DFT results

At the r²SCAN level, LiTi2O4 [Imm2] shows a formation energy per atom of -3.05 eV atom⁻¹.

At the r²SCAN level, HgGaAlGeAs4 [P222] shows a net magnetic moment μ of 0.00 μ_B/atom.

At the r2SCAN+rVV10 level, Zn2InNS2 [Imm2] shows a theoretical density of 5.00 g/cm³, a signed distance to the hull of all other phases (positive above) of 41 meV atom⁻¹ and an atomisation energy per atom of 3.49 eV atom⁻¹.

At the DD-RSH-CAM level, B6O [R-3m] shows a calculated VBM–CBM gap of 3.14 eV.

According to Boltzmann equation in PET-MAD, on a structure that the potential relaxed and DFT didn't, Ba11SnSiAs8 [Iba2] (temperature: 300) has an average lattice thermal conductivity at room temperature from the Boltzmann transport equation with a machine-learned potential of 0.33 W/mK, a largest eigenvalue of the κ_l tensor at room temperature (MLIP + BTE) of 0.35 W/mK, a min. principal κ_L (300 K, BTE, MLIP) of 0.31 W/mK, a ratio of largest to smallest principal lattice thermal conductivity at room temperature from the phonon Boltzmann equation with a machine-learnt potential of 1.13, an average lattice thermal conductivity without isotope scattering at room temperature from the Boltzmann transport equation with a machine-learned interatomic potential of 0.33 W/mK and an average phonon linewidth as a percentage of frequency at room temperature from a BTE calculation with a machine learning potential (MLP) of 5.01 %.

As measured, AlN (P63mc) has a thermal conductivity of 2.85 W/(cm K), or 285 W/(m K) (2H). At the Boltzmann equation in r2SCAN level, wurtzite AlN [P63mc] (temperature: 300, grain: 20) shows an average κ_L at room temperature (BTE, r2SCAN) of 336.83 W/mK, a lattice thermal conductivity along the least conductive direction at room temperature (BTE, r2SCAN) of 311.67 W/mK, a ratio of maximum to minimum directional lattice thermal conductivity at room temperature from the Boltzmann transport equation with the r2SCAN functional of 1.12, a mean relative phonon linewidth at room temperature (BTE, r2SCAN) of 0.20 %, a wave-like tunneling fraction of the lattice thermal conductivity at room temperature from the Boltzmann transport equation with r2SCAN of 0.00 % and an average lattice thermal conductivity at room temperature for a grain size of 20 nm (r2SCAN) of 36.4 W/mK.

According to r2SCAN+rVV10, ordered RbW1.5Mo1.5Te1.5Se1.5 [P-6] has a net magnetic moment μ of 0.00 μ_B/atom.

According to a learned potential, on a structure that the potential relaxed and DFT didn't, TiAlSi [Cmcm] has a MLIP-relaxed volume (no DFT relaxation) of 15.03 Å³ per atom, a MLFF formation energy E_form of the MLFF-optimised structure without DFT re-optimisation of -0.332 eV atom⁻¹ and a MLIP energy above competing phases (MLIP-relaxed structure, no DFT relaxation) of 168 meV atom⁻¹.

According to r²SCAN, K2Se5 [C2/m] has a calculated smallest direct gap of 0.53 eV and a calculated band-gap energy (incl. SOC) of 0.51 eV.

According to r²SCAN, Ti4Mo3 [R-3] has a Fermi velocity (RMS average) of 2.25 10⁵ m/s, a Drude plasma frequency for E ∥ a of 3.28 eV, a plasma frequency for light polarized along b of 3.28 eV and an ω_p (E ∥ c) of 2.63 eV.

At the r²SCAN level, Ta2Nb6B [Cmcm] shows a calculated VBM–CBM gap of 0.00 eV.

At the r2SCANh level, MgTiMoO6 [R3] shows a formation energy per atom of -2.66 eV atom⁻¹.

At the HSE level, Ti3SnO8 [Immm] shows a net magnetic moment μ of 0.00 μ_B/atom.

According to AMSET without the carriers' screening of phonons (r2SCAN's bands fitted to HSE06's, with spin-orbit coupling), AgCuB2Se4 [I-4] (temperature: 900, bands: hse06, carriers: holes, doping: 19) has a thermoelectric power from AMSET for 10¹⁹ holes/cm³ at 900 K of 573 μV/K, a maximum p-type power factor at 900 K from AMSET of 40.4 μW/(cm K²), a (S²σ)_max for hole doping along the highest-PF axis (AMSET, T = 900 K) of 48.9 μW/(cm K²), an AMSET p-type PF_best/PF_worst at 900 K and the optimal doping for the best axis of 2.1 and a figure of merit zT at 900 K and optimal hole doping, using an assumed value of κ_l of 1.72.

According to r2SCAN+U, TiVO3 [R3c] has a site magnetic moment (max.) of 1.96 Bohr magnetons, a μ_0M of 0.00 T and an E(lowest non-FM order) − E(FM) of -58 meV per magnetic atom.

As measured, Zn3V2O8 (Cmce) has a bulk modulus of 120 GPa (298 K, X-ray diffraction). According to r²SCAN, Zn3V2O8 [R-3m] has an incompressibility of 138 GPa.